DFT results

tetragonal Zr₃In₂Ga [No. 123] by optB86b-vdW => density of states within about 0.2 eV of the Fermi level 0.722 states/eV per atom
orthorhombic YPtSiGe [No. 38] by r2SCAN => volume 19 Å³/atom
VMo8 [I4/mmm], +2.4% biaxial strain in the (001) plane by r2SCAN => strain normal to the (001) plane -1.513 %
tetragonal Ti₄RuRh [No. 123] by PET-OMat-S (machine-learned potential) => elastic constant C44 77.50 GPa, Poisson's ratio (Hill average) 0.294, longitudinal speed of sound in a polycrystal 5.997 km/s, transverse speed of sound in a polycrystal 3.242 km/s, elastic Debye temperature 433.4 K